[r2SCAN on r2SCAN+rVV10 geometries] bare (100) face of MgO, surface Mg atom (bonded to 5 O, and to Cl of the adsorbate; level with the adsorbate-free surface's top heavy atom) beside the adsorbed product of the step Si2Cl6 → SiCl3* + SiCl3* (SiCl3 = trichlorosilyl), adsorbate coverage of 0.71 per nm² (remark: the product may have lower forms): Q_Bader of Mg (ground state) = 1.67 e, QTAIM charge of Mg in the presence of the core hole, including the hole's charge = 2.27 e